Simulation summary

Task: estimate the DFT-r2SCAN result for Na<sub>2</sub>SnTeO<sub>6</sub> (P-31c).
Answer: ε<sub>STH</sub> − ε<sub>VBM</sub> 2.51 eV and hole self-trapping energy 0.91 eV

Task: estimate the DFT-r2SCAN result for Na<sub>3</sub>VO<sub>4</sub> (Pmn2<sub>1</sub>).
Answer: density ρ 2.61 g/cm³, energy relative to competing phases -82 meV/atom and cohesion energy 4.75 eV atom⁻¹
In the lab, Na3VO4 (cubic) shows a density of 2.722 g/cm³.

Task: estimate the DFT code (r2SCAN) result for SnSe containing 10^19.5 Na atoms/cm³, grown at 500 °C and anion richness 1 (0 = anion-poor, 1 = anion-rich) (remark: in holes, at the solubility limit).
Answer: log10 doping limit (cm⁻³) 20.39

Task: estimate the VASP (PBEsol with hybrid band edges) result for GaAs containing 10^20.35 Be atoms/cm³, grown at 600 °C and anion richness 0.5 (0 = anion-poor, 1 = anion-rich).
Answer: base-10 logarithm of the hole concentration per cm³ 19.85 and supersaturation expressed as a chemical potential difference 0.160 eV

Q: What does r2SCAN+rVV10 give for Tl<sub>2</sub>CaXeSe<sub>2</sub> (R-3m)?
A: The density ρ is 5.78 g/cm³, the energy relative to competing phases is 38 meV/atom and the cohesion energy is 3.03 eV atom⁻¹.

Q: What does r2SCAN, against HSE06's band edges give for Sc on Si's site in AlSi38BC38N2 (Pm)?
A: The energy separation between the deepest defect level and the nearest band edge is 0.62 eV and the acceptor transition level relative to the valence band maximum is 0.62 eV.

Q: What does G₀W₀@r2SCAN, with the vacuum from r2SCAN give for a (001)-oriented YBi<sub>2</sub>TcO<sub>8</sub> surface (C2/m)?
A: The G0W0 ionization potential is 8.65 eV and the EA (G0W0) is 5.15 eV.

Task: estimate the DFT-r2SCAN result for Al<sub>23</sub>O<sub>27</sub>N<sub>5</sub> (R3m).
Answer: hydrogenic donor binding energy 78.44 meV, a<sub>B</sub>* of a hydrogen-like donor 9.7 Å and static dielectric constant for point-charge screening 9.4

Q: What does DFT-r2SCAN give for Sm<sub>3</sub>Sc<sub>3</sub>Pd<sub>2</sub>Pt (P-62m)?
A: The density ρ is 7.83 g/cm³, the energy relative to competing phases is 35 meV/atom and the Fermi-level density of states is 1.06 per eV per atom.

Task: estimate the r2SCAN+rVV10 result for Ce<sub>2</sub>ReN<sub>3</sub> (Immm).
Answer: computed band gap E<sub>g</sub> 0.00 eV

Q: What does DFT-HSE06 give for TlGa<sub>4</sub>As<sub>3</sub>S<sub>2</sub> (P-4m2)?
A: The computed band gap E<sub>g</sub> is 1.20 eV.

Task: estimate the RPBE result for a monolayer Pt skin over 1 ML of Cu on Pt(111).
Answer: energy change of the most favourable swap with the second atomic layer 0.39 eV and electrochemical dissolution potential 1.34 V